* added W atom in a-GeSe, charge +1, Fermi level at mid-gap, mean over cells' lowest sites: r2SCAN+rVV10 on r2SCAN geometries (remark: not checked against measurements; a learned potential made the glass) solution energy relative to bulk W 1.14 eV, formation energy with μ_W set to the energy of an isolated W atom -7.22 eV
* Ta [#229], He interstitial (He_i), most stable site, He next to 4 Ta, He taken from He gas: PBEsol on rescaled r2SCAN geometries (remark: not checked against measurements) solution energy E_sol excluding zero-point energy 3.35 eV, ΔE_sol (with r2SCAN ZPE correction) 3.44 eV
* V2N [#162], Na-for-vanadium substitution (Na_V), rich limits set by the pure elements or spontaneous vacancies, ignoring other compounds: r²SCAN (remark: not checked against measurements) Na impurity formation energy in the V-rich limit, referenced to bulk Na 3.42 eV, Na impurity formation energy in the N-rich limit, referenced to bulk Na 1.77 eV
* TiSi2O6 glass, one NO molecule, at one cell's lowest site, centred 2.49 Å from the nearest atom of the undisturbed glass, closest contact N to Ti 2.73 Å: PBE0-D3(BJ) on r2SCAN+rVV10 geometries (remark: not checked against measurements; a learned potential made the glass; bonds of the glass change; the search can miss sites where the gas takes an electron or reacts; counted from a lower form of the glass) solution energy (relative to the free gas, negative if bound) -0.23 eV
* ZrSi2 [#63], Y-for-Si substitution (YSi), the lowest of the inequivalent sites: PBEsol on r2SCAN geometries (remark: not checked against measurements) Y impurity formation energy, referenced to bulk Y and bulk Si 2.05 eV
* Ta2N [#162], Os-for-Ta substitution (OsTa): PBEsol on r2SCAN geometries (remark: not checked against measurements) Os impurity formation energy, referenced to bulk Os and bulk Ta 2.83 eV
* added Rh atom in a-GeSe2, charge +3, Fermi level at mid-gap, mean over cells' lowest sites: r²SCAN (remark: not checked against measurements; a learned potential made the glass; the guest binds to a flaw of the glass in some cells; the glass settled further in some cells) solution energy relative to bulk Rh 2.17 eV, formation energy with μ_Rh set to the energy of an isolated Rh atom -3.23 eV
* added Ni atom in a-Si4O5N2, charge +1, Fermi level at mid-gap, mean over cells' lowest sites: r²SCAN (remark: not checked against measurements; a learned potential made the glass) solution energy relative to bulk Ni 1.88 eV, formation energy with μ_Ni set to the energy of an isolated Ni atom -2.71 eV
* an extra Ir atom in amorphous sp²-bonded BN, charge +1, Fermi level at mid-gap, mean over cells' lowest sites: DD-PBE0 on r2SCAN geometries (remark: not checked against measurements; the glass is a bond-switching model; the guest binds to a flaw of the glass in some cells; the glass settled further in some cells) formation energy with μ_Ir set to the energy of an isolated Ir atom -3.76 eV
* an extra Ir atom in amorphous Ta3N5, charge -1, Fermi level at mid-gap, mean over cells' lowest sites: HSE06 on r2SCAN geometries (remark: not checked against measurements; a learned potential made the glass; charge or spin leaves the guest in some cells) formation energy with μ_Ir set to the energy of an isolated Ir atom -5.05 eV
* TaSi2 [P6222], C trapped at a vacancy of Si, C next to 5 Si and 5 Ta, including the vacancy's formation, C taken from CH4 with release of H2, removed Si referred to the pure element: r²SCAN (remark: not checked against measurements) solution energy E_sol excluding zero-point energy 4.76 eV, E_sol (with ZPE) 4.13 eV
* HfAl2O5 glass, one H2 molecule, at one cell's lowest site, centred 1.88 Å from the nearest atom of the undisturbed glass, closest contact H to O 2.10 Å: rev-vdW-DF2 on r2SCAN+rVV10 geometries (remark: not checked against measurements; a learned potential made the glass; for the intact gas, which may also react with the glass) solution energy (relative to the free gas, negative if bound) 0.62 eV
* Mo2C [Pbcn], N trapped at a vacancy of C, N next to 6 Mo, including the vacancy's formation, N taken from NH3 with release of H2, removed C referred to the pure element: PBEsol on rescaled r2SCAN geometries (remark: not checked against measurements) solution energy E_sol excluding zero-point energy 0.58 eV, ΔE_sol (with r2SCAN ZPE correction) 0.17 eV
* ZrC [#225], F interstitial (F_i), most stable site, F taken from F2 gas: RPBE on rescaled r2SCAN geometries (remark: not checked against measurements) solution energy E_sol excluding zero-point energy -0.38 eV, ΔE_sol (with r2SCAN ZPE correction) -0.36 eV
* La2Si2O7 glass, one Ar atom, at one cell's lowest site, centred 2.22 Å from the nearest atom of the undisturbed glass, closest contact Ar to O 2.84 Å: rev-vdW-DF2 on r2SCAN+rVV10 geometries (remark: not checked against measurements; a learned potential made the glass; bonds of the glass change) solution energy (relative to the free gas, negative if bound) 0.45 eV
* Nb2N [#162], Os-for-N substitution (OsN), the lowest of the inequivalent sites: optB86b-vdW on r2SCAN geometries (remark: not checked against measurements) Os impurity formation energy, referenced to bulk Os and N2 7.61 eV
* RuSi [#221], Cr-for-Si substitution (CrSi), rich limits set by the pure elements or spontaneous vacancies, ignoring other compounds: PBEsol on r2SCAN geometries (remark: not checked against measurements) Cr impurity formation energy in the Ru-rich limit, referenced to bulk Cr 0.34 eV, Cr impurity formation energy in the Si-rich limit, referenced to bulk Cr 1.26 eV
* Zr [#194], Cd substitutional (CdZr): RPBE on r2SCAN geometries (remark: not checked against measurements) solution energy of Cd relative to bulk Cd -0.07 eV
* Ta5N6 [#193], Si-for-N substitution (SiN): r²SCAN (remark: not checked against measurements; the ideal crystal is unstable in this method) Si impurity formation energy, referenced to bulk Si and N2 4.50 eV
* SnO2 glass, one H2O molecule, at one cell's lowest site, centred 2.3 Å from the nearest atom of the undisturbed glass, closest contact H to O 1.38 Å: PBE0-D3(BJ) on r2SCAN+rVV10 geometries (remark: not checked against measurements; a learned potential made the glass; for the intact gas, which may also react with the glass) solution energy (relative to the free gas, negative if bound) -1.26 eV
* normal-density SiO2 continuous random network generated by bond switching, one HF molecule, at one cell's lowest site, centred 2.6 Å from the nearest atom of the undisturbed glass, closest contact H to O 1.66 Å: PBE0-D3(BJ) on r2SCAN+rVV10 geometries (remark: not checked against measurements; the glass is a bond-switching model) solution energy (relative to the free gas, negative if bound) -0.50 eV
* added Pt atom in a-Al2O3, charge +2, Fermi level at mid-gap, mean over cells' lowest sites: r²SCAN (remark: not checked against measurements; a learned potential made the glass) solution energy relative to bulk Pt 3.95 eV, formation energy with μ_Pt set to the energy of an isolated Pt atom -1.72 eV
* an extra Mo atom in amorphous SiO2 of low density, charge +2, Fermi level at mid-gap, mean over cells' lowest sites: PBEsol on r2SCAN geometries (remark: not checked against measurements; the glass is a bond-switching model) solution energy relative to bulk Mo 6.17 eV, formation energy with μ_Mo set to the energy of an isolated Mo atom -0.95 eV
* NbB2 [#191], Au-for-B substitution (AuB): optB86b-vdW on r2SCAN geometries (remark: not checked against measurements) Au impurity formation energy, referenced to bulk Au and bulk B 4.25 eV